Compound, Space group, System, Method, Remark, Result
copper dialuminide, "I4/mcm, #140", "randomly placed Si atoms on Al sites, defect-to-lattice-site ratio 6.2:100, corresponding to 9% of the aluminum positions", DFT-PBEsol, -, typical dNN(Si–Si) 3.72 Å; typical distance d(Si–Cu) to the closest Cu atom 2.49 Å; typical distance d(Si–Al) to the closest Al atom 2.58 Å; typical dNN(Cu–Cu) 2.41 Å; typical distance d(Cu–Al) to the closest Al atom 2.53 Å; typical dNN(Al–Al) 2.70 Å
amorphous V3Si (a-V3Si), -, "melt-and-quench model, FM starting guess for the moments", DFT-PBEsol, a learned potential made the glass, Si-to-closest-Si separation (typ.) 2.76 Å; typical interatomic distance from silicon to the closest vanadium 2.41 Å; V-to-closest-V separation (typ.) 2.43 Å
scandium trialuminide, "Pm-3m, #221", "randomly placed Si atoms on Al sites, defect-to-lattice-site ratio 5.8:100, corresponding to 8% of the aluminum positions", DFT-PBEsol, -, typical dNN(Si–Si) 3.35 Å; typical distance d(Si–Sc) to the closest Sc atom 2.79 Å; typical distance d(Si–Al) to the closest Al atom 2.84 Å; typical dNN(Sc–Sc) 3.97 Å; typical distance d(Sc–Al) to the closest Al atom 2.85 Å; typical dNN(Al–Al) 2.85 Å